Computed values

formula	symmetry	lab value	functional	strong-absorption edge at α = 10 × 10⁴ cm⁻¹ [eV]	reflectance R at λ = 589 nm [%]	real part of the complex refractive index at 589 nm	extinction coefficient k at 589 nm	real part of the complex refractive index at 193 nm	extinction coefficient k at 193 nm
SeO₂	Pmc2₁	SeO2 (P42/mbc): refractive index = 1.76 (at 589 nm)	evGW@r2SCAN	6.916	9.864	1.916	0.000	2.481	0.000
MgSO₄	I4̄	MgSO4 (phase not stated): refractive index = 1.56 (293 K)	PBEsol	7.720	3.694	1.476	0.000	1.654	0.005